Computed values

Within r2SCAN, SrPbW2Se8 in I-4 is found to have a hole mass (harmonic mean over directions) of 1.006 m_e.

Cd$_{3}$ZnS$_{3}$Se in Amm2 was studied in PBEsol, where its hole mass (harmonic mean over directions) equals 0.262 m_e and its median energy of the optical transitions equals 5.298 eV.

Within PBEsol, Zn$_{2}$Ga$_{3}$AlO$_{8}$ in R$\bar{3}$m (+1.8% shear, axes [1$\bar{1}$00] and [0001]) (remark: doubtful) is found to have a hole mass (harmonic mean over directions) of 1.840 m_e.

C$_{7}$H$_{7}$NO$_{2}$S$_{4}$ in P2$_{1}$/c (external pressure of 2 GPa) was studied in MGGAC (remark: doubtful), where its hole mass (harmonic mean over directions) equals 4.535 m_e.

Within PBEsol, CsKI$_{2}$O$_{6}$ in Pm (-0.75% isotropic strain within the (001) plane) is found to have a hole mass (harmonic mean over directions) of 0.573 m_e, an energy relative to the unstrained cell of 0.610 meV/atom and a mean in-plane stress, positive in tension of -0.497 GPa.

Within r2SCAN+D4, C4H10N2S4 in P21/c is found to have a hole mass (harmonic mean over directions) of 1.329 m_e.

Li$_{2}$CdSiS$_{2}$Se$_{2}$ in C2 was studied in mBJ, where its hole mass (harmonic mean over directions) equals 1.614 m_e.

Sc$_{2}$Al$_{2}$B$_{3}$N$_{7}$ in Imm2 was studied in PBEsol, where its hole mass (harmonic mean over directions) equals 1.457 m_e.

Within PBEsol+D3, NaAlO$_{2}$ in P6$_{3}$/mmc (with the lattice vectors of AgAlO$_{2}$) (remark: doubtful) is found to have a hole mass (harmonic mean over directions) of 1.013 m_e.

Within LDA, C11H8BrN3O in P-1 (at 3 GPa) is found to have a hole mass (harmonic mean over directions) of 1.752 m_e.

Mg4HgS5 in R-3m was studied in PBEsol, where its hole mass (harmonic mean over directions) equals 0.613 m_e.

Within LDA, HgZn$_{3}$SSe$_{3}$ in Cm is found to have a hole mass (harmonic mean over directions) of 0.172 m_e.

Within PBEsol, BaSiO$_{3}$ in Pm$\bar{3}$m (with the lattice vectors of SrSiO$_{3}$) (remark: doubtful) is found to have a hole mass (harmonic mean over directions) of 0.664 m_e.

Sn$_{3}$GeO$_{8}$ in Pmmm (+1% isotropic strain within the (010) plane) was studied in r2SCAN, where its hole mass (harmonic mean over directions) equals 1.632 m_e, its energy relative to the unstrained cell equals 3.443 meV/atom and its mean in-plane stress, positive in tension equals 5.166 GPa.

Within r2SCAN+rVV10, C$_{2}$N$_{2}$Te$_{3}$ in Pnma (remark: doubtful) is found to have a hole mass (harmonic mean over directions) of 0.817 m_e.

K$_{3}$SbO$_{4}$ in Imm2 was studied in PBEsol+D3, where its hole mass (harmonic mean over directions) equals 3.200 m_e.